First-principles data

Crystal  Space group  Case  Functional  Remark  Result  expt.
C4H20B4Cl2N2O6  No. 2  at 1 GPa  r2SCAN+D4  -  mean atomic volume 9 Å³/atom  -
HfTiNi2Cu2In2  No. 115  P-4m2 order with 33% unlike pairs  DFT-r2SCAN  -  mean atomic volume 16 Å³/atom  -
Cs2CdAsH  No. 11  -  DFT-PBEsol  doubtful  hole conductivity effective mass (directional harmonic mean) 2.503 m_e  -
InTaO4  P1  -  DFT-r2SCAN  -  computed minimum direct band gap 3.498 eV  -
cadmoselite (CdSe)  -  +6.75% shear strain between [11-20] and [0001]  DFT-HSE06  -  computed minimum direct band gap 1.414 eV; hole conductivity effective mass (directional harmonic mean) 0.307 m_e; E_strain 5.769 meV atom⁻¹; stress in shear 0.942 GPa  unstrained CdSe (P63mc): hole mass = 0.6 m_e; unstrained CdSe (hexagonal, P63mc): band gap = 1.7 eV
Hf2TiNi4Ge4  Immm  -0.8% uniaxial strain along [010]  r2SCAN+rVV10  -  density of states N(E) averaged over approximately E_F ± 0.4 eV 0.398 states/eV per atom; E_strain 0.656 meV atom⁻¹; σ (uniaxial, tension positive) -1.705 GPa  -
MgCdS2  No. 123  -  DFT-HSE06  -  bulk modulus 81 GPa  -
MgZnSe2  P3m1  +1.5% uniaxial strain along [0001]  PET-MAD-S 1.6+D3(BJ) (machine-learned potential)  -  E_strain 1.535 meV atom⁻¹; σ (uniaxial, tension positive) 1.312 GPa  -
Cd3PbS4  No. 221  -  DFT (LDA)  -  density of states N(E) averaged over approximately E_F ± 0.2 eV 0.138 states/eV per atom; isotropic shear modulus μ (Hill approximation) 37.87 GPa; aggregate Young's modulus Y (VRH) 98.35 GPa; c11 159.1 GPa; c12 42.50 GPa; c44 28.18 GPa  -
Ba3Be3As2PH3  No. 146  +1.6% biaxial strain in the (10-10) plane  DFT-PBEsol  doubtful  conduction-band effective mass 1.25 m_e  -
Sc6CoNi  No. 65  -  DFT-PBEsol  -  mass density 4.134 g cm⁻³; mean nearest-neighbour distance 2.792 Å  -
RbMgCuTe2  No. 119  -  AM05  -  c33 33.41 GPa; c44 8.86 GPa; Poisson's ratio (Voigt–Reuss–Hill average) 0.279; longitudinal sound velocity v_l (polycrystalline) 2.799 km/s; shear sound speed (polycrystalline) 1.550 km/s; θ_D from elastic constants 166.1 K  -
BaRhSO6  No. 149  +2.25% shear strain between [0001] and [11-20]  HSEsol  doubtful: the cells may differ in a second way, such as a distortion that only some of them made, so their differences needn't come from the stated change  computed band-gap energy 1.4 eV  -
Al3NiRu  No. 156  -  DFT (LDA)  -  mean atomic volume 14 Å³/atom  -
PbSnSb2O8  No. 12  -  DFT-r2SCAN  -  formation enthalpy -1.5 eV/atom  -
tetragonal scheelite BiVO4  -  -3% uniaxial strain along [001], other dimensions held  PET-OMAD-S (machine-learned potential)  -  E_strain 6.677 meV atom⁻¹; σ (uniaxial, tension positive) -5.821 GPa  -
Au4Bi3Sb  I4/mmm  -  PET-OMat-S (machine-learned potential)  -  bulk modulus 74 GPa  -
BaAl2ZrO6  No. 123  at 10 GPa  DFT-r2SCAN  -  mean atomic volume 10 Å³/atom  -
Ca3Ag2Ga  No. 123  +1% biaxial strain in the (100) plane  HISS  -  computed band-gap energy 0.0 eV  -
SrPtGe3  No. 107  -4.5% biaxial strain in the (001) plane  DFT-PBEsol  -  mean atomic volume 19 Å³/atom  -
scheelite-type KTcO4  I41/a  -  rSCAN  doubtful  hole conductivity effective mass (directional harmonic mean) 4.791 m_e  -
Hf4Se5S3  Pm  -  HSE06+D3(BJ)  -  formation enthalpy -1.7 eV/atom  -
HfZrSiO6  No. 107  -  MACE-MPA-0 (machine-learned potential)  without LO-TO splitting  highest-frequency Γ mode without LO–TO splitting 725 cm-1  -
SrAu2P2  I4/mmm  -  DFT-r2SCAN  -  mass density 8.996 g cm⁻³; mean nearest-neighbour distance 2.614 Å; unit-cell parameter a 4.493 Å; lattice parameter c 9.939 Å; ⟨d⟩ from the Au site to its 4 NNs 2.632 Å  -
AgGaS2  P3m1  +3% uniaxial strain along [11-20]  SCAN+rVV10  doubtful  hole conductivity effective mass (directional harmonic mean) 0.573 m_e  -
Sn7SiC4  P3m1  -  DFT-r2SCAN  doubtful  mass density 5.744 g cm⁻³  -
LaLiCu2Ni2  P-3m1  +1% biaxial strain in the (10-10) plane  N12  -  mean atomic volume 16 Å³/atom  -
Y6ScInN8  No. 10  -  PET-OMat-S (machine-learned potential)  without LO-TO splitting  highest-frequency Γ mode without LO–TO splitting 559 cm-1  -
NbTiCo10  No. 148  -  DFT-PBEsol  -  mean atomic volume 11 Å³/atom  -
TaAsSe  No. 129  -  DFT-PBEsol  -  density of states N(E) averaged over approximately E_F ± 0.2 eV 0.714 states/eV per atom  -
Ag2Rh5  No. 139  -  PET-OMat-S (machine-learned potential)  -  formation enthalpy 0.1 eV/atom  -
TiRu2Al5  No. 10  on the lattice of TiNi2Al5  r2SCAN+rVV10  -  density of states N(E) averaged over approximately E_F ± 0.2 eV 0.670 states/eV per atom  -